Computed values

| Compound | Space group | System | Theory | Remark | Result |
|---|---|---|---|---|---|
| thermal ALD of Mo on Mo(111) from MoO2(acac)2, then SiH4 | - | doses: 10 Pa for 2 s then 100 Pa for 10 s, with 5 s purges, acac: acetylacetonate | a mean-field microkinetic model on RPBE//rev-vdW-DF2 (worse than guessing on published processes) | this model missed its lab check; the precursor already loosens a ligand as it lands; the model has no sink for the precursor's carbon, so any that stays limits growth; no growth of Mo, with solid MoSi2 favoured; that may be false, as this functional puts deposition too far uphill | net GPC (Mo, 200 °C) 0.00 atoms/nm²; net GPC (Mo, 400 °C) 0.00 atoms/nm² |
| a shorted capacitor of tetragonal (P4mm) PbZr0.5Ti0.5O3 (001) between Co-ended CoAl(001) electrodes | - | 16 cation planes thick, ending in (Zr,Ti)O2 below and PbO above, ordered alloy, CsCl-type CoAl strained to fit the film, abrupt single-domain model, polarized away from the top interface | r²SCAN+rVV10 | not checked against measurements; a band edge is near the Fermi level in r2SCAN+rVV10, so carriers may spill into the film | out-of-plane zero-field polarization of the structure at the film center 74.1 μC/cm² |
| gas-phase dissociation Te(NEtMe)2 → Te(NEtMe) + NEtMe | - | - | ωB97M-V//ωB97X-D3(BJ) | not checked against measurements | BDE at 0 K 1.70 eV |
| amorphous solid Mo36Si54C10 | - | melt-quenched | DFT (PBEsol) | some light atoms bonded to each other; a learned potential made the glass | density of states at the Fermi level 0.44 states/(eV atom) |
| reaction SiH3Cl* → SiH2Cl* + H* on Si-terminated tetragonal WSi2(112) precovered with 4.8 CH3 per nm² | - | 1.24 nm² cell | RPBE//rev-vdW-DF2 | not checked against measurements; the surface itself rearranges; the layer rearranges into a higher form than its reference, and a lower one may exist | ΔEr (each adsorbed species calculated separately) 0.64 eV |
| amorphous solid Co65W35 | - | melt-quenched, begun with parallel moments | LDA on PBEsol geometries | not fully relaxed; a learned potential made the glass | density of states at the Fermi level 1.2 states/(eV atom) |
| a-In–Ga–Zn–O with cation ratio In:Ga:Zn = 1:1:4 | - | Zn atom (bonded to 4 O at 1.94 to 2.02 Å) (the higher in coupling of 2 such), defect-free, quenched sample 6 | r²SCAN with semicore states | such values missed their lab check; a learned potential made the glass | C_Q (e²qQ/h) of ⁶⁷Zn 24.6 MHz |
| breaking of the Si-Si bond in SiF3-SiH2PH2 by OH⁻ in water (P-doped silicon modelled as a cluster) | - | 3 further explicit waters, etchant at 1 mol/L, associative path | ωB97M-V/SMD//B3LYP-D4 | this method missed its lab check; the change with temperature is unreliable | activation free energy at 80 °C (largest rise from the reactants or any earlier minimum) 68.6 kJ mol⁻¹; log10 of the reaction rate per bond in 1/s from the Eyring equation at 80 °C with 1 M etchant 2.7 |
| the reaction Ni(Me-amd)2* → Ni(Me-amd)* + Me-amd* on Al/Ni-terminated NiAl(110) precovered with 2.4 Me-amd per nm² | - | 1.64 nm² cell, Me-amd: N,N'-dimethylacetamidinate | harmonic transition-state theory on rev-vdW-DF2 | this method missed its lab check on clean surfaces' barriers; the barrier may be far too high, as the path may not begin at the reactant's lowest pose; the saddle has no imaginary mode on a rigid slab; any barrier to entering the layer is left out; may be too fast, as any rise to the separated fragments isn't counted | log10 γ (reaction probability per gas-phase collision with the surface, no blocking by the layer, 300 °C) -0.4 |
| gaseous La(vinyl)3 | - | name: trivinyllanthanum | binary-encounter-Bethe (BEB) theory on G0W0 levels//ωB97X-D3(BJ) | not checked against measurements | maximum total electron ionization cross section σ_max 22.8 Å²; electron energy at which the ionization cross section peaks 67 eV |
| tetragonal HfSiO4 | I41/amd, #141 | La_Hf, charge +1, spin 1, about C1 symmetry, nucleus: O with 1 Si at 1.65 Å and 2 Hf at 2.16 to 2.29 Å, 2.26 Å from the atom with the most spin | r²SCAN on HSE06 geometries | the defect's images may have set the spin's place | e²qQ/h for ¹⁷O 3.57 MHz; ∫(ρ↑ − ρ↓) dV over the atom's Voronoi cell 0.304 electrons |
| amorphous CaMgSi2O6 | - | reaction Ca-O + H2 → Ca-H + H-O of one molecule with one Ca-O bond, at one 2.36 Å bond picked as typical, with the attacked Ca bonded to 6 O, and the leaving O to 1 Si, 1 Mg and 1 Ca at angles of 104° and 129° to the bond, with the molecule beside it, before it reacts | r²SCAN+rVV10 | a learned potential made the glass | interatomic distance from the attacked Ca center to the leaving-group O 2.36 Å; interatomic distance from the attacked Ca center to the attacking H of the reacting molecule 2.67 Å; attacking hydrogen–transferred hydrogen separation 0.75 Å; O···H distance (leaving atom to transferred atom) 3.70 Å |
| cubic Cu | Fm-3m, #225 | foreign Sb atom on the (100) crystal face, unreconstructed, with the step along [011], on the vicinal (9 -1 1) surface with terraces 11.4 Å wide, one Sb per 7.6 Å of step, with Sb in place of a top-layer Cu atom at the step's foot | DFT (PBEsol) | converged only to about 0.04 eV | change in work function (Φ − Φ_clean) 0.00 eV |
| bromellite (BeO) | - | K_i, with the pure elements as reservoirs | hybrid DFT (HSE06) | a lower state may be missing; not checked against measurements | formation energy with the Fermi level at midgap 10.80 eV; stable charge state q at midgap EF 1 e; charge-state +1 formation energy (EF at the VB maximum) 6.02 eV; charge-state 0 formation energy (EF at the VB maximum) 12.94 eV |
| Au atom migration along the coincidence-matched Cu(111)/TiN(111) heterointerface with Ti-terminated TiN | - | matched at 4:3 surface cells, rotated by 30°, TiN strained by -2.4% and -2.4% | RPBE | the same calculation in r2SCAN missed its lab check; an idealized interface | Au_Cu–V_Cu pair migration barrier along [-101] 0.60 eV; Au_Cu–V_Cu pair migration barrier along [1-21] 0.60 eV |
| vapor-phase conversion of GeCl4 and GeH4 into GeHCl3 and GeH3Cl by exchange of ligands | - | - | ωB97X-D3(BJ) | - | length of the reacting Ge–Cl bond in the first reactant 2.11 Å; Mayer bond order (MBO) of the reactive Ge–Cl bond in the first reactant 1.12; Hirshfeld charge of Ge in the first reactant 0.42 e; length of the reacting Ge–H bond in the second reactant 1.53 Å; Mayer bond order (MBO) of the reactive Ge–H bond in the second reactant 0.96; charge on the germanium centre in the second reactant by Hirshfeld partitioning 0.24 e |
| W(110), with half a layer of O in threefold hollows (2×1), after adsorbing 10.6 F per nm² | - | reaction HF(g) → F(surface) + 1/2 H2(g), 1.13 nm² cell | RPBE//r²SCAN+rVV10 | r2SCAN+rVV10 missed its lab check; a rebuilt layer, which a real surface needn't reach | coverage-averaged reaction energy, 0 → this coverage -0.48 eV |
| one K atom on free-standing monolayer 1H-MoS2 with O substituting both S atoms of one column | - | where it lands | r²SCAN+rVV10 | this method missed its lab check | distance from the sheet's mid-plane 3.59 Å |
| F-43m phase of ZnSe with Ga-for-Zn substitution at 6.25% of the Zn positions (doping level 1.4×10²¹ cm⁻³) | - | periodic array of neutral dopants, at the undoped r2SCAN lattice, no spin-orbit coupling | DFT (r2SCAN) | not checked against measurements; its carriers are neither clearly free nor bound | mean energy of the majority-spin Ga s level in the conduction band (above the valence band edge) 2.16 eV; bottom of the majority-spin Ga s level in the conduction band (above the valence band edge) 1.98 eV; top of the majority-spin Ga s level in the conduction band (above the valence band edge) 2.23 eV; filling of the majority-spin Ga s level in the conduction band 93 %; share on Ga of the majority-spin Ga s level in the conduction band 35 % |
| cubic HfC | Fm-3m, #225 | one B atom captured by the C monovacancy, B next to 6 Hf | RPBE on rescaled r²SCAN geometries | not checked against measurements | vacancy trapping energy of interstitial boron neglecting zero-point energy (positive when trapping is favorable) 2.68 eV; trapping energy of interstitial boron at the vacancy (positive if trapping is favourable, including r2SCAN zero-point energy) 2.69 eV |
| reaction Al(N(CH3)2)I2* → Al(N(CH3)2)I* + I* on Al/Cu-terminated η2-CuAl(001) (axes b < c < a) | - | - | rev-vdW-DF2 | - | Al–I distance in the transition state, breaking bond 4.02 Å; TS imaginary mode frequency with a frozen slab (absolute value) 21 cm⁻¹; transition-state net Bader charge of the adsorbate -0.57 e; zero-point energy correction to the forward activation energy -0.02 eV |
| BCl3 adsorbed on fluorinated monoclinic ZrO2(001), with 7.5 bridging F per nm² | - | coverage 0.93 per nm², intact | r²SCAN+rVV10 | partly dissociated, with a bond stretched by over 18% | total Bader charge summed over the adsorbate atoms, net of nuclear charge 0.11 e; change in vacuum level on adsorption 0.92 eV |
| Dy2O3 | Ia-3 | interstitial F | DFT (r2SCAN) | - | Bader charge of the F atom in charge state +1 -0.83 e |
| Zr segregated at the Σ9 (221)[1-10] symmetric tilt grain boundary in fcc Rh | - | one solute atom per 0.87 nm² | RPBE | only its sign in r2SCAN was checked against measurements | Rice-Wang strengthening energy per solute atom (positive = strengthening, negative = embrittling), solute left at its as-cleaved site 0.09 eV |
| GaAs | - | (V_As + H_i) complex, net spin 0 μB at charge +2 and 1 μB at charge +1, in a metastable form at charge +1 | HSE06 + one-dimensional multiphonon theory | one charge is never the lowest (negative U); one vibration describes it poorly; such values missed their lab check badly, and real capture can be far faster | direct multiphonon hole capture cross-section at 150 K, charge state +1 1.4e-16 cm²; direct multiphonon hole capture cross-section at 450 K, charge state +1 7.3e-16 cm²; hole capture coefficient Cp at 300 K by direct multiphonon capture, initial charge state +1 7.5e-09 cm³/s; local Arrhenius activation energy of the cross-section for capturing a hole at charge +1, near 300 K 0.03 eV |
| h-BN | P63/mmc | B on N's site next to B on N's site, at the measured lattice, charge 0, atom: B with 4 B at 1.53 to 1.75 Å, part of the defect | DFT (r2SCAN) | - | ground-state partial charge on boron from Bader analysis -0.02 e; change in B Bader charge relative to the perfect crystal -2.24 e |
| a-In–Ga–Zn–O with cation ratio In:Ga:Zn = 2:1:3 | - | In atom (bonded to 6 O at 2.03 to 2.37 Å), defect-free, quenched sample 4 | LAK on r²SCAN geometries | such values missed their lab check, which had only other elements; a learned potential made the glass; the sign means little, as η is near 1 | indium-115 quadrupolar coupling C_Q -338 MHz |
| aqueous conversion of [Y(H3SiO4)(OH)(H2O)6]⁺ (square antiprismatic, singlet, ligand bound by 1 O, protonated at O ×3) to [Y(H3SiO4)(OH)(H2O)4]⁺ (octahedral, singlet, ligand bound by 1 O, protonated at O ×3) | - | balanced by liquid water; ligand, in any protonation state: silicate | PBE0-D3(BJ)/SMD//B3LYP-D4 with no outer waters | not checked against measurements | standard Gibbs energy change (ΔG°, 25 °C) 4.8 kJ mol⁻¹ |
| reconstructed F-terminated a-SiO2 surface | - | one impact of a neutral 50 eV Ar atom, incident at 30° from the normal, on a line that passes 1.24 Å from O 2.6 Å below the top and 1.90 Å from Si 4.0 Å below the top, slab at 0 K, at the moment of the greatest force on the projectile | r²SCAN molecular dynamics | the slab is thin for this impact; one trajectory, not a mean; a learned potential made the glass | projectile position along the inward surface normal, with the highest host atom as zero 2.09 Å |
| bond scission in SiHI2* yielding SiI2* + H* on Si-terminated HfSi(210) (axes chosen so that b < c < a) | - | - | harmonic transition-state theory on r²SCAN+rVV10//rev-vdW-DF2 | the same calculation in rev-vdW-DF2 missed its lab check on barriers | 300 °C reverse rate constant per site at unit coverages, log10(k/s⁻¹) 9.6 |
| (10-10) facet of LaCl3 | - | reaction La* + 3 Cl* + 3 CH3SH(g) → La vacancy + La(SCH3)3(g) + 3 HCl(g) at a top La atom (originally bonded to 8 Cl), 1.96 nm² cell | RPBE//r²SCAN+rVV10 | r2SCAN+rVV10 missed its lab check on which materials etch | overall reaction energy, normalized per atom removed 4.89 eV |
| amorphous In-Ga-Zn oxide (In:Ga:Zn = 1:4:1) | - | O atom (bonded to 3 Ga; 3.60 Å from the defect) at an O vacancy (charge +2; the missing O was bonded to 2 Ga and 1 Zn; nearest metals Ga at 2.3 Å, Zn at 2.4 Å, Ga at 2.6 Å, Ga at 3.5 Å and Ga at 3.6 Å) | LAK on r²SCAN geometries | such values missed their lab check; a learned potential made the glass | ¹⁷O C_Q 5.20 MHz |